First-principles data

silanol-terminated SiO2 (α-cristobalite, (101) face) with 4.9 single ≡Si–OH sites per nm², C atom (in C4H13N2O3Si; bonded to 2 H, N and O) of the adsorbed product of the step O-SiH(NMe2)2* + O3 → O-SiH(NMe2)(NMeCH2-OOOH)* (earlier: SiH(NMe2)3 binds at O-H and loses NMe2 as HNMe2), adsorbed at an areal density of 0.61/nm²; r2SCAN ΔSCF on r2SCAN+rVV10 geometries (remark: its lab check passed, but had no case like this; the product may have lower forms); C 1s binding energy (referenced to the vacuum level of the adsorbate-free surface, calibrated to one measured line): 292.95 eV